crystal	case	method	remark	result
polar orthorhombic (Pca21) Hf0.5Zr0.5O2 with Ti on 6.25% of the cation sites	(001) film at -1% biaxial strain, one quasi-random Hf15Zr15Ti2O64 cell, uniform polarization reversal through the tetragonal structure	r2SCAN+rVV10	not checked against measurements	polarization switching barrier 67.1 meV per formula unit; ΔE(reversed − initial), same dopant site occupancy 2.6 meV per formula unit; Ps = ΔP/2 along the c axis 57.7 μC cm⁻²
wurtzite-type GaN with yttrium substituted on 41.7% of the cation sites	stress-free, one quasi-random Ga28Y20N48 cell, uniform polarization reversal through the layered hexagonal structure	GGA-PBEsol	not checked against measurements	polarization switching barrier 160.5 meV per formula unit; ΔE(reversed − initial), same dopant site occupancy -8.4 meV per formula unit
polar o-Hf0.5Zr0.5O2 with 6.25% of the cations replaced by Ga and 1.56% of the O sites left vacant as compensation	(111) film at -1% biaxial strain, one quasi-random Hf15Zr15Ga2O63 cell, lowest unconstrained path found for polarization reversal in 32 formula units	DFT-LDA	not checked against measurements	polarization switching barrier 24.5 meV per formula unit
polar o-ZrO2 with 3.12% of the cations replaced by Mg and 1.56% of the O sites left vacant as compensation	(001) film at -3% biaxial strain, one quasi-random Zr31MgO63 cell, uniform polarization reversal with the polar and spacer layers swapping roles	r2SCAN meta-GGA	not checked against measurements	polarization switching barrier 51.7 meV per formula unit; ΔE(reversed − initial), same dopant site occupancy 28.6 meV per formula unit; Ps = ΔP/2 along the c axis 57.9 μC cm⁻²